Formula & Symmetry & Method & Remark & Magnetic moment [μ_B/atom] \\
\hline
trigonal Sr2NiMnO6 & P-3m1 & r2SCAN+U & - & 0.00 \\
orthorhombic YPdGe2 & Immm & r²SCAN & - & 0.00 \\
CsLa5H5S4 & R3m & r²SCAN & - & 0.00 \\
Cs2Ge2O3 & Pnma & r²SCAN & - & 0.00 \\
trigonal HfTeSe & P3m1 & optB86b-vdW & - & 0.00 \\
tetragonal Zr3PbH5 & P4/nmm & r²SCAN & - & 0.00 \\
HfZrSb & I4/mmm & r²SCAN & - & 0.00 \\
Mg4Ga3B6 & R-3m & r²SCAN & - & 0.00 \\
orthorhombic CaMgSc2O5 & Cmcm & r²SCAN & - & 0.00 \\
hexagonal V3W2Si3 & P6_3/mcm & r²SCAN & - & 0.00 \\
Nb3GeN & Cmcm & r²SCAN & - & 0.00 \\
hexagonal TaBeB4 & P6/mmm & GGA-PBE & - & 0.00 \\
hexagonal CsAs4O6Cl & P6/mmm & HSE06+D3 & - & 0.00 \\
monoclinic TlSbO2 & C2/c & r2SCAN+rVV10 & - & 0.00 \\
rhombohedral Na8SnO6 & R-3 & r2SCAN+rVV10 & - & 0.00 \\
trigonal TlSbO3 & P-31c & vdW-DF3-opt2 & - & 0.00 \\
cubic PrMg3 & Fm-3m & r²SCAN & 4f moments left out & 0.00 \\
K2Si4O9 & P63/m & r²SCAN & - & 0.00 \\
NbTe3 & P21/m & rev-vdW-DF2 & - & 0.00 \\
tetragonal Y2ScRu2 & I4/mmm & r²SCAN & - & 0.00 \\
PaOsSi3 & I4mm & r²SCAN & - & 0.00 \\
KNa2CuO2 & I4mm & r2SCAN+rVV10 & - & 0.00 \\
tetragonal KIr2GaSi & I4mm & GGA-PBE & - & 0.00 \\
hexagonal RuB & P-6m2 & r²SCAN & - & 0.00 \\
monoclinic CdBrCl & P2/m & r2SCAN+rVV10 & - & 0.00 \\
orthorhombic Rb4MgCdO4 & I222 & r²SCAN & - & 0.00 \\
orthorhombic Pd3Bi2P & Cmc2_1 & r²SCAN & - & 0.00 \\
cubic NiBe4Al & F-43m & r²SCAN & - & 0.00 \\
orthorhombic LiRuGe & Cmcm & r²SCAN & - & 0.00 \\
Mg7O6(OH)2 & P-3m1 & r²SCAN & - & 0.00 \\
rucklidgeite (PbBi2Te4) & - & r2SCAN+rVV10 & - & 0.00 \\
trigonal Rb3GdV2O8 & P-3m1 & r²SCAN & the magnetic order is undecided & 0.50 \\